We ran HSE on a freestanding 2H-phase MoS<sub>2</sub> monolayer with one S atom replaced by O under 2% in-plane biaxial compression (remark: not checked against measurements) and found that its neutral formation energy with elemental references O<sub>2</sub> gas and α-sulfur is -1.29 eV.

When substitutional Mn on the S site in freestanding 2H-WS<sub>2</sub> monolayer is calculated with rev-vdW-DF2 (remark: not checked against measurements), the formation energy when neutral (from α-Mn and α-S) is 3.75 eV.